Simulation summary

1. Cu₅In₄Sn (space group Cm): r2SCAN atomic volume 18.0 Å^3/atom
2. ordered YTa₀.₅Nb₀.₅O₄ (space group P2): PBEsol conduction-band effective mass 2.60 m0